compound	method	remark	result
Pd (111) contact to 1L-Sb2Te3	r2SCAN+rVV10 with HSE06 band edges	this method failed a lab check: a barrier's change between two contacts, against spectra	barrier height Φ_Bn 0.013 eV; barrier height Φ_Bp 0.721 eV
Pd (100) (Fm-3m)/Ba3MgNb2O9 (01-11) (P-3m1) interface	r2SCAN+rVV10 with HSE06 band edges	this method failed a lab check: a barrier's change between two metals on one substrate	barrier height Φ_Bn 1.37 eV; barrier height Φ_Bp 2.89 eV
a-Ca0.6Si0.4O1.4/GaN interface	r2SCAN with hybrid band edges	a learned potential made the glass	valence band offset (GaN relative to Ca0.6Si0.4O1.4) 1.161 eV
Ge0.1875Si0.8125/Ge heterostructure, (110) orientation, at the in-plane lattice constant of Ge	HSE06 + SOC	-	conduction band offset (Ge relative to Ge0.1875Si0.8125) 0.341 eV; valence band offset (Ge0.1875Si0.8125 relative to Ge) -0.463 eV; calculated energy gap of Ge0.1875Si0.8125 0.838 eV; calculated energy gap of Ge 0.716 eV
GeH/SnS vdW heterojunction	r2SCAN+rVV10 with HSE06 band edges	-	conduction band offset (GeH relative to SnS) -0.226 eV
ZnO (0001) contacted by YGe	r2SCAN with HSE06 band edges	this method failed its lab check	barrier height Φ_Bn -0.31 eV; barrier height Φ_Bp 2.81 eV
a-Al2O3 covered by Pt3Mo	r2SCAN	a learned potential made the glass; this method failed a lab check: effective work function on HfO₂	effective work function 4.969 eV
P-3m1 Ta2C(01-11) on F-43m ScNiSb(110)	r2SCAN+rVV10	this method failed a lab check: work of separation	work of separation per unit area 2.65 J/m2